Computed values

We ran r²SCAN on orthorhombic HfGeSn2O8 in Immm and found that its mean atomic volume is 12 A^3/atom.
When orthorhombic Ti5NiBPb2 in Amm2 is calculated with LDA (remark: doubtful), the mean atomic volume is 16 A^3/atom.
When cubic Na6O2BrCl in Fm-3m is calculated with PW91, the mean atomic volume is 19 A^3/atom.
When cubic gallium antimonide is calculated with GGA-PBE, the mean atomic volume is 30 A^3/atom.
When PdNiGe2 in Pmn21 is calculated with MACE-MPA-0 (machine-learned potential), the mean atomic volume is 15 A^3/atom.
When monoclinic Mo3WS6Te2 in Pm is calculated with PBE+D3(BJ), the mean atomic volume is 19 A^3/atom.
We ran LDA on tetragonal magnesium germanium arsenide in I-42d and found that its mean atomic volume is 25 A^3/atom.
When CuSeS in Pca21 is calculated with PET-OMAD-S (machine-learned potential), the mean atomic volume is 17 A^3/atom.